Simulation summary

Compound  Space group  Functional  Remark  Result
intermetallic MnIn  P4/mmm, No. 123  HISS  doubtful  elastic constant C44 20.76 GPa; Poisson's ratio (Hill average) 0.283; longitudinal speed of sound in a polycrystal 3.785 km/s; transverse speed of sound in a polycrystal 2.081 km/s; elastic Debye temperature 252.1 K
La2AsSb  P4/mmm  PET-OMat-S (machine-learned potential)  -  elastic constant C44 19.22 GPa; Poisson's ratio (Hill average) 0.265; longitudinal speed of sound in a polycrystal 3.969 km/s; transverse speed of sound in a polycrystal 2.243 km/s; elastic Debye temperature 232.8 K
intermetallic Ta7Nb  I4/mmm, No. 139  PET-MAD-S 1.6 (machine-learned potential)  -  elastic constant C44 44.59 GPa; Poisson's ratio (Hill average) 0.388
RuPdSi4  R-3m  PET-MAD-S 1.6 (machine-learned potential)  -  elastic constant C44 10.41 GPa; Poisson's ratio (Hill average) 0.451